Q: What does r²SCAN with HSE06 band edges give for an interstitial copper atom in ZrF4 (P21/c) (remark: further charges may be stable)?
A: The photoluminescence linewidth at 300 K for recombination of a valence-band hole with the defect in charge state +1 is 0.77 eV.

Q: What does r²SCAN with HSE06 band edges give for Al on Zr's site in Ca2HfZrO6 (P21/c)?
A: The PL band width W(300 K) for electron capture by the 0 state is 0.71 eV.

Q: What does DFT (r2SCAN) give for migration of the Sn_Zr–V_Zr pair in rock-salt ZrN?
A: The ΔE_m for 3D migration is 3.81 eV and the highest saddle-point energy for solute jumps is 1.56 eV.

Q: What does DFT (r2SCAN) give for the (0 0 1) surface plane of TiIrPtAl (I-4m2) (outermost layer TiAl, subsurface IrPt)?
A: The work function is 3.9 eV.

Q: What does DFT (r2SCAN) give for the (001) surface of CaN2 (I4/mmm) (ending in N over Ca)?
A: The work function is 3.3 eV.

Q: What does DFT (r2SCAN) give for fluorine on the oxygen site next to an interstitial hydrogen atom in θ-Al2O3 (C2/m)?
A: The metastable (2+/+) defect level above the top of the valence band is 3.80 eV, the metastable (+/0) defect level above the top of the valence band is 1.68 eV and the metastable (-/2-) defect level above the top of the valence band is 5.40 eV.

Q: What does r²SCAN+rVV10 give for Sb and Se on each other's sites in orthorhombic Sb2Se3 (Pnma) (charge: 0)?
A: The antisite pair formation energy (nearby sites) is 2.06 eV.

Task: estimate the r²SCAN with HSE06 band edges result for a fluorine self-interstitial in BaMgF4 (Cmc21).
Answer: E_ZPL (electron capture, initial charge 0) 6.80 eV, Franck–Condon relaxation energy on electron trapping by the 0 charge state 2.67 eV, mean phonon energy E_ph for capture of an electron by the 0 charge state 60 meV, classical energy barrier to non-radiative electron capture by the defect in charge state 0 1.60 eV, E_em (radiative e⁻ capture, initial charge 0) 4.13 eV and PL band width W(300 K) for electron capture by the 0 state 1.04 eV

Q: What does r²SCAN+rVV10 give for Pt2CrSe6 (C2/m)?
A: The first-neighbor distance r(Pt–Se) is 2.50 Å and the first-neighbor distance r(Cr–Se) is 2.52 Å.

Task: estimate the hybrid DFT (HSE06) result for tantalum on the sodium site in natrotantite (Na2Ta4O11).
Answer: (4+/3+) defect level above the top of the valence band 3.94 eV, (4+/3+) defect level below the bottom of the conduction band 1.08 eV, (3+/2+) defect level above the top of the valence band 4.87 eV and (3+/2+) defect level below the bottom of the conduction band 0.14 eV

Q: What does DFT (r2SCAN) give for the (1 0 0) surface plane of C15 Laves phase BaRh2 (outermost layer a half layer of Rh, subsurface Ba)?
A: The out-of-plane displacement of outer rhodium atoms (positive away from the slab centre) is -0.50 Å.

Task: estimate the DFT (r2SCAN) result for La2GaN3 (C2/c).
Answer: volume 16 Å3/atom

Task: estimate the DFT (r2SCAN) result for the (0001) surface plane of ScCuSi (P-62m) (outermost layer Cu3Si2, subsurface Sc3Si and, on the other side, outermost layer Sc3Si, subsurface Cu3Si2).
Answer: average surface energy of the two slab faces 2.12 J/m² and mean surface stress (f_xx + f_yy)/2 (tension positive) 1.3 N/m

Task: estimate the r²SCAN+rVV10 result for the (101) surface of Mg2CdTe3 (Cc) (ending in Mg2CdTe3 over Mg2CdTe3, from the bulk band edges).
Answer: electron affinity 3.5 eV

Task: estimate the DFT (r2SCAN) result for the (1 2 0) surface plane of Fe2Co13 (P-1) (outermost layer Fe2Co13, subsurface Fe2Co13).
Answer: atom-projected moment m of the Co atoms closest to the surface 1.98 μB and atom-projected moment m of the Fe atoms closest to the surface 3.12 μB

Task: estimate the r²SCAN+rVV10 with HSE06 band edges result for Sn vacancy in Mg2SnSiAs4 (I-4) (remark: further charges may be stable).
Answer: (2+/+) defect level above the top of the valence band 0.49 eV, (2+/+) defect level below the bottom of the conduction band 1.40 eV, (+/0) defect level above the top of the valence band 0.63 eV and (+/0) defect level below the bottom of the conduction band 1.26 eV

Task: estimate the r²SCAN with HSE06 band edges result for aluminum on the titanium site in PbTi2O6 (C2/m).
Answer: unpaired electron count at charge +2 1, unpaired electron count at charge +1 0.00 and unpaired electron count at charge -1 0.00

Q: What does DFT (r2SCAN) give for the (1 1 0) surface plane of CsCl-type YbAg (outermost layer YbAg, subsurface YbAg)?
A: The work function is 3.0 eV.

Task: estimate the r²SCAN+rVV10 result for ScSbSe3 (R3m).
Answer: monolayer strain on release from the crystal 0.3 %, stacking period per layer in the parent crystal 9.50 Å and distance of closest approach between atoms of different layers 3.70 Å

Task: estimate the r²SCAN+rVV10 result for the (2-1-15) surface of InSiS3 (P-31m) (ending in 3 S (out of In2S6) over Si, In2S3 (out of In2S6) and Si).
Answer: isotropic surface stress f (tensile positive) 0.2 N/m

Task: estimate the r²SCAN+U result for the (1 2 0) surface plane of betaII-Li2FeSiO4 (outermost layer Li, subsurface FeO, a half layer of O and LiO, from the bulk band edges).
Answer: VBM depth below vacuum 4.4 eV

Q: What does DFT (r2SCAN) give for the (1 0 1) surface plane of TbMn4Al8 (I4/mmm) (outermost layer a half layer of Al, subsurface Al and Mn2Al2 and, on the other side, outermost layer a half layer of Al, subsurface TbMn2Al2)?
A: The average surface energy of the two slab faces is 1.62 J/m² and the mean surface stress (f_xx + f_yy)/2 (tension positive) is 0.2 N/m.

Q: What does DFT (r2SCAN) give for a vacancy on the oxygen sublattice next to a vacancy on the scandium sublattice in cubic Sc2O3?
A: The binding energy for V_O^2+ + V_Sc^3- ⇌ (V_O-V_Sc)^- (energy cost of separating the pair) is 2.54 eV, the binding energy for V_O^+ + V_Sc^3- ⇌ (V_O-V_Sc)^2- (energy cost of separating the pair) is 1.36 eV and the binding energy for V_O^0 + V_Sc^3- ⇌ (V_O-V_Sc)^3- (energy cost of separating the pair) is 0.22 eV.

Q: What does hybrid DFT (HSE06) give for the (3 1 0) surface plane of Na2AuBi (Cmcm) (outermost layer Bi, subsurface Na, from the bulk band edges)?
A: The VBM depth below vacuum is 3.8 eV.

Q: What does DFT (r2SCAN) give for Hf2Co12P7 (P-6)?
A: The volume is 11 Å3/atom.

Q: What does DFT (r2SCAN) give for the (0 1 0) surface plane of La2Cu2P3 (C2/m) (outermost layer La2Cu2P3, subsurface La2Cu2P3)?
A: The surface energy σ is 1.1 J/m².

Task: estimate the DFT (r2SCAN) result for oxygen on the nitrogen site next to silicon on the gallium site in GaN.
Answer: minimum energy found with respect to the nearest pair for charge +2 and defect–defect distance 3.23 Å -0.38 eV, minimum energy found with respect to the nearest pair for charge +2 and defect–defect distance 3.73 Å -0.41 eV, minimum energy found with respect to the nearest pair for charge +2 and defect–defect distance 3.74 Å -0.39 eV and minimum energy found with respect to the nearest pair for charge +2 and defect–defect distance 4.54 Å -0.43 eV

Task: estimate the DFT (r2SCAN) result for a neutral vacancy on the calcium sublattice in orthorhombic inverse perovskite Ca3GeO (Pnma) (8d site (0.24, 0.02, 0.74), Ca-rich conditions).
Answer: formation energy 1.6 eV

Q: What does hybrid DFT (HSE06) give for the (10-11) surface plane of CaZn2Sb2 (P-3m1) (outermost layer Zn, subsurface Sb, from the bulk band edges)?
A: The VBM depth below vacuum is 3.9 eV.

Task: estimate the r²SCAN with HSE06 band edges result for an interstitial hydrogen atom in wolframite-type MgWO4 (remark: further charges may be stable).
Answer: photoluminescence linewidth at 300 K for recombination of a valence-band hole with the defect in charge state 0 0.68 eV

Task: estimate the DFT (r2SCAN) result for the (1 1 0) surface plane of B2 GdCu (outermost layer GdCu, subsurface GdCu).
Answer: atom-projected moment m of the Gd atoms closest to the surface 7.23 μB

Q: What does hybrid DFT (HSE06) give for indium on the phosphorus site in Sr3In2P4 (Pnnm) (4g (0.25, 0.83, 0)) (remark: further charges may be stable)?
A: The (4+/+) defect level above the top of the valence band is 0.03 eV, the (4+/+) defect level below the bottom of the conduction band is 1.29 eV, the (+/0) defect level above the top of the valence band is 0.37 eV, the (+/0) defect level below the bottom of the conduction band is 0.96 eV, the (0/-) defect level above the top of the valence band is 0.71 eV and the (0/-) defect level below the bottom of the conduction band is 0.61 eV.